Computed values

ordered InP<sub>0.5</sub>Sb<sub>0.5</sub> (space group C2/m, #12); BEEF-vdW (remark: without LO-TO splitting); highest phonon wavenumber at q = 0 (without LO–TO splitting) 155 cm^-1